{"formula": "InGaZnO4 in a low-density amorphous state at 5.53 g/cm³", "case": "O atom (bonded to 1 In, 1 Ga and 1 Zn at 1.85 to 2.14 Å), pristine structure from quench run 3", "xc": "r²SCAN", "remark": "such values missed their lab check; a learned potential made the glass", "¹⁷O quadrupole coupling constant (C_Q) [MHz]": 5.25, "asymmetry ηQ of the quadrupole coupling tensor": 0.18}